Calculated properties

When a C atom (bonded to 1 C at 1.65 Å and 3 Si at 1.92 to 1.94 Å; bonded to the added C; 3.8 Å into the 4H-SiC from the interface) at C on Si's site (charge 0; 3.7 Å into the 4H-SiC from the interface) in a stack of nitrided SiO2 on 4H-SiC(11-20) is calculated with PBEsol ΔSCF on HSE06 geometries (remark: atoms' shifts narrowly missed their lab check; one small model of the interface), the XPS binding-energy shift of C 1s from the same atom's defect-free value is 0.63 eV, the C 1s initial-state shift referenced to the same atom without the defect is 0.73 eV and the final-state relaxation contribution to the C 1s BE shift vs. the same atom with no defect is -0.10 eV.
When the Li–O complex (Li_Ga–O_N) in GaN (charge +1, spin 1, about C1 symmetry, nucleus: Ga with 4 N at 1.92 to 1.95 Å, 1.95 Å from the atom with the most spin) is calculated with DD-PBE0 on HSE06 geometries (remark: the isotropic part lacks core polarization), the ⁶⁹Ga isotropic hyperfine coupling is -49.7 MHz and the anisotropic part (A∥ − a_iso)/2 of the ⁶⁹Ga hyperfine interaction is 0.88 MHz.
We ran rev-vdW-DF2//r²SCAN+rVV10 on the reaction HBr(g) → HBr(surface, split or whole) on (0001) surface of hexagonal La₂O₃, initially bare, after adsorbing 11.6 HBr per square nanometre (1.20 nm² cell) (remark: not checked against measurements; a rebuilt layer, which a real surface needn't reach) and found that its cumulative average reaction energy up to this coverage, starting from zero is -1.90 eV and its mean energy of reaction for raising the coverage from 7.5 per nm² to this value is -1.70 eV.
We ran r2SCAN on boron trapped by the titanium vacancy in TiSi₂ (#63) (B next to 3 Si and 3 Ti, host Si displaced off the lattice sites) and found that its net Bader charge of boron is -1.85 e and its V_Bader(B) is 14.1 Å³.
We ran PBEsol on HSE06 geometries on Li on Ga's site next to a vacancy of O in β-Ga2O3 (C2/m) (charge +2, spin 1, on the Ga site with 4 O at a mean 1.84 Å and the O site with 3 Ga at a mean 1.91 Å, about Cs symmetry, nucleus: Ga with 4 O at 1.83 to 1.89 Å, 1.89 Å from the atom with the most spin, mean of 2 alike) (remark: the isotropic part lacks core polarization) and found that its ⁶⁹Ga isotropic hyperfine coupling is -32.6 MHz and its anisotropic part (A∥ − a_iso)/2 of the ⁶⁹Ga hyperfine interaction is 0.70 MHz.
When vanadium substituting for Ge in tetragonal GeO₂ (in its lowest form at each charge) is calculated with r2SCAN (remark: not checked against measurements), the lowest eigenvalue of the elastic dipole tensor in charge state +1, with the Fermi level at the VBM (positive for lattice expansion) is -0.8 eV, the second-largest principal value of the elastic dipole tensor P_ij at q = +1 with the Fermi level at the valence band edge (positive sign for expansion) is 0.5 eV and the maximum eigenvalue of the elastic dipole tensor P_ij for q = +1 and E_F = E_VBM (positive = expansive) is 5.2 eV.
When interstitial H near the a-La₂O₃/a-SiO₂ interface (1.6 Å into the amorphous La2O3 from interface 2, bonded to 1 La + 1 O at charge +1, bonded to 3 La at charge -1) is calculated with HSE06 (remark: one site in one model), the integrated spin density in charge state -1 is 0.00 μ_B, the distance from the H atom to its nearest bonded neighbor, La, in the -1 charge state is 2.329 Å and the IAO charge on the hydrogen atom (q = -1) is -0.30 e.
We ran r2SCAN on substitutional Mn on an Mo site at the coincidence interface between tetragonal MoSi₂(110) and Si-terminated cubic 3C-SiC(111) (one solute atom per 0.71 nm², matched at 4:9 surface cells, rotated by 0.1°, SiC strained by -2% and -2.3%) (remark: this method missed its lab check; an idealized interface, with no sites tried inside the SiC) and found that its free-surface minus interface segregation energy per solute atom (Rice-Wang, negative = embrittling), with the solute on the MoSi₂ fracture surface is -0.13 eV and its solute effect on work of separation, ΔW_sep per unit area, solute on the MoSi₂ cleavage surface is -0.03 J/m2.
When a W atom (bonded to 3 O at 2.06 to 2.26 Å and 5 W at 2.69 to 3.20 Å; bonded to the added O; in the electrode's outer plane) at interstitial O (1.4 Å outside the electrode's outer plane) in a stack of W(110)/amorphous HfO₂/W(110) with an excess of 6.2 O atoms nm⁻² is calculated with LAK ΔSCF on r²SCAN geometries (remark: atoms' shifts narrowly missed their lab check; one small model of the interface; the stack has a lower, rebuilt form), the XPS binding-energy shift of W 4f from the same atom's defect-free value is 0.37 eV.
When the thermal ALD process for HfN with HfCl₄ as the first precursor and NH₃ as the second reactant on Hf- and N-co-terminated HfN(100) (doses: 10 Pa for 2 s then 100 Pa for 10 s, with 5 s purges) is calculated with a mean-field microkinetic model on r²SCAN+rVV10//rev-vdW-DF2 (worse than guessing on published processes) (remark: this model missed its lab check; the model lacks some of a nitride's states, so a lack of growth may be false; saturation is unsure, as dense layers rebuild the surface; no growth of HfN; that may be false, as this functional puts deposition too far uphill), the net Hf deposition per ALD cycle at 100 °C is 0.00 atoms/nm², the net N deposition per ALD cycle at 100 °C is 0.00 atoms/nm², the net Hf deposition per ALD cycle at 200 °C is 0.00 atoms/nm², the net N deposition per ALD cycle at 200 °C is 0.00 atoms/nm², the net Hf deposition per ALD cycle at 300 °C is 0.00 atoms/nm² and the net N deposition per ALD cycle at 300 °C is 0.00 atoms/nm².
We ran r2SCAN on a Co interstitial defect in ceria (CeO₂) (remark: a lower state may be missing) and found that its unpaired-electron count n_unp at a net charge of +4 is 1, its unpaired-electron count n_unp at a net charge of +2 is 3, its unpaired-electron count n_unp at a net charge of +1 is 2, its Co local moment for q = +4 (PAW sphere) is 0.79 μ_B, its Co local moment for q = +2 (PAW sphere) is 2.51 μ_B and its Co local moment for q = +1 (PAW sphere) is 2.16 μ_B.
We ran HSE06//r²SCAN+rVV10 on initially bare Cu2O(111), after replacing 4.8 O per nm² by 2 Cl each (1.24 nm² cell) (remark: a rebuilt layer, which a real surface needn't reach) and found that its surface-modification-induced change in vacuum level relative to the electrostatic potential at the slab center is 0.89 eV.
We ran r2SCAN on InN:Se (P6_3mc, N_Se = 8.9×10²⁰ cm⁻³, substitutional on 2.78% of the N sublattice) (periodic array of neutral dopants, at the undoped r2SCAN lattice, no spin-orbit coupling) (remark: the same calculation in HSE06 missed its lab check) and found that its optical gap widening in a charged cell of the undoped host with as many extra electrons and a uniform positive background is 1.728 eV, its optical effective mass m*_opt of the dopant-free host with as many extra electrons and a uniform neutralizing background is 0.427 m₀ and its unscreened free-carrier plasma energy of the undoped crystal with as many electrons and a uniform neutralising background is 1.70 eV.
We ran PBEsol ΔSCF on r²SCAN+rVV10 geometries on a Cl atom (bonded to Si, and to Ni of the surface) of intact adsorbed SiMe2Cl2 on bare NiSi(010), in the setting Pnma, whose b is the shortest axis (coverage 0.89 per nm²) (remark: its lab check passed, but had no case like this; the thin slab distorts; the surface is metastable, as it has a lower form; at best metastable, as a reacted form is lower) and found that its Cl 2p3/2 core-level binding energy relative to E_F (calibrated against one experimental peak) is 200.34 eV.
We ran HSE06 on interstitial O near the interface of SiO2 on Si0.75Ge0.25(110) strained to Si (0.6 Å into the Si0.75Ge0.25 from interface 1, bonded to 2 Si at charge 0) (remark: one site in one model; shallow levels aren't counted) and found that its stable charge state q for E_F anywhere in the Si₀.₇₅Ge₀.₂₅ band gap is 0.00 e.
We ran r2SCAN on Hf on Ga's site in zinc-blende GaAs (F-43m) (neutral, 1 unpaired electron) (remark: the force constants are rough; sensitive to a small gap between the defect's levels) and found that its on-site force constant of Hf along the softest direction is 13.3 eV/Å², its on-site force constant of Hf along the intermediate principal axis is 13.8 eV/Å² and its on-site force constant of Hf along the stiffest direction is 13.8 eV/Å².